Calculations on NaSbF$_{6}$ (sodium hexafluoroantimonate(V)) [Fm$\bar{3}$m, No. 225] (at 10 GPa) with PBE0@PBE yield a calculated bandgap energy of 9.00 eV.

Measurements on unstrained C (diamond, Fd-3m) find a band gap of 5.4 eV (298 K). With GFN1-xTB (tight binding), we obtain for C [Fd-3m] (+0.8% uniaxial strain along [001]) a calculated bandgap energy of 5.92 eV.

With r²SCAN+D4, we obtain for Ca$_{3}$La [Pm$\bar{3}$m, No. 221] a calculated bandgap energy of 0.00 eV.

Calculations on half-Heusler TiCoAs [F-43m] with WC yield a calculated bandgap energy of 1.36 eV.

Calculations on ZrSc$_{3}$N$_{4}$ [Pm$\bar{3}$m, No. 221] with DFT (PBEsol) yield a calculated bandgap energy of 0.00 eV.

In the lab, Si (diamond structure, Fd-3m) at ambient pressure shows a band gap of 1.12 eV. Calculations on Si (elemental silicon) (at 2 GPa) with GW (G0W0 from PBE) yield a calculated bandgap energy of 1.03 eV.

Experimentally, LiF (Fm-3m) at ambient pressure has a band gap of 14.2 eV. With HSE06@PBE, we obtain for LiF [Fm-3m] (at 6 GPa) a calculated bandgap energy of 12.09 eV.

Experiment gives unstrained LiCl (NaCl structure, Fm-3m) a band gap of 9.5 eV (approximate value). Calculations on B1 lithium chloride (+1.5% biaxial strain in the (110) plane) with GW (G0W0 from PBE) yield a calculated bandgap energy of 8.78 eV.

Calculations on GaBAsSb [R3m, No. 160] (+1.6% biaxial strain in the (0001) plane) with HSE06@PBE yield a calculated bandgap energy of 1.30 eV.

Calculations on Ta$_{2}$CoNi [Pmmm, No. 47] (on the lattice of W2CoNi) with revPBE yield a calculated bandgap energy of 0.00 eV.

Calculations on ordered Mg$_{0.5}$Zn$_{0.5}$Se [P$\bar{4}$m2, No. 115] with HSE06@PBE yield a calculated bandgap energy of 2.82 eV.

Calculations on cubic rubidium sulphide (at 2 GPa) with WC yield a calculated bandgap energy of 2.26 eV.